DFT results

With r²SCAN, we obtain for SrAl2(PO4)2F2 (P212121) a n (E ∥ a) of 1.578, a refractive index for light polarized along the b axis of 1.605 and an index of refraction for c-polarized light of 1.607.

With r2SCAN and r2SCAN+rVV10, we obtain for zinc indium telluride (P$\bar{4}$2m) a n (E ⊥ c) of 2.961 and an index of refraction for c-polarized light of 2.980.

With r²SCAN, we obtain for Mg$_{2}$Cd$_{2}$TeSe$_{3}$ (C2) a refractive index for light polarized at θ = 63° from z and φ = 180° from x of 2.325, a refractive index for light polarized along the b axis of 2.326 and a refractive index for light polarized at θ = 27° from z and φ = 0° from x of 2.329.

Calculations on InAlN2 (Pmc21) with r²SCAN yield a n (E ∥ a) of 2.316, a refractive index for light polarized along the b axis of 2.350 and an index of refraction for c-polarized light of 2.372.

Calculations on Zn5SeS4 (I-4m2) with r²SCAN yield a n (E ⊥ c) of 2.369 and an index of refraction for c-polarized light of 2.369.

Calculations on Ge$_{2}$Se$_{3}$S (Cm) with r²SCAN yield a refractive index for light polarized at θ = 14° from z and φ = 180° from x of 2.067, a refractive index for light polarized at θ = 76° from z and φ = 0° from x of 2.216 and a refractive index for light polarized along the b axis of 2.649.

Calculations on SnGe$_{3}$S$_{4}$ (Pm) with r²SCAN yield a refractive index for light polarized at θ = 75° from z and φ = 180° from x of 3.252, a refractive index for light polarized at θ = 15° from z and φ = 0° from x of 3.396 and a refractive index for light polarized along the b axis of 3.429.

Calculations on Sr$_{7}$H$_{12}$Br$_{2}$ (P$\bar{6}$) with r²SCAN yield a n (E ⊥ c) of 1.948 and an index of refraction for c-polarized light of 1.927.

Calculations on SrAgRhF$_{6}$ (P312) with r²SCAN yield a n (E ⊥ c) of 1.621 and an index of refraction for c-polarized light of 1.539.

Calculations on RuAsP (Pmn2$_{1}$) with r²SCAN yield a n (E ∥ a) of 4.022, a refractive index for light polarized along the b axis of 4.606 and an index of refraction for c-polarized light of 4.366.

Calculations on Ba$_{8}$Bi$_{4}$O$_{17}$ (Cm) with r²SCAN yield a refractive index for light polarized at θ = 87° from z and φ = 180° from x of 2.195, a refractive index for light polarized along the b axis of 2.209 and a refractive index for light polarized at θ = 3° from z and φ = 0° from x of 2.298.

Calculations on bismuthyl nitrate (Aem2) with r²SCAN yield a n (E ∥ a) of 1.943, a refractive index for light polarized along the b axis of 2.126 and an index of refraction for c-polarized light of 1.963.

Calculations on TiGeO$_{4}$ (I$\bar{4}$m2) with r²SCAN yield a n (E ⊥ c) of 2.196 and an index of refraction for c-polarized light of 2.220.

Calculations on InAlSb$_{2}$ (P$\bar{4}$m2) with r2SCAN and r2SCAN+rVV10 yield a n (E ⊥ c) of 3.463 and an index of refraction for c-polarized light of 3.457.

With r²SCAN, we obtain for lithium aluminum diselenide (Pna2$_{1}$) a n (E ∥ a) of 2.141, a refractive index for light polarized along the b axis of 2.112 and an index of refraction for c-polarized light of 2.148.

With r²SCAN, we obtain for Zn$_{2}$GaPN$_{4}$ (I$\bar{4}$) a n (E ⊥ c) of 2.269 and an index of refraction for c-polarized light of 2.257.